First-principles data

HSE predicts that a gallium substitutional on iron (Ga_{Fe}) in FeHf₃N (space group Cmcm) (1 out of 6) (remark: doubtful: it includes the strain energy of another functional's geometry) has a substitution energy E_sub of -1.57 eV.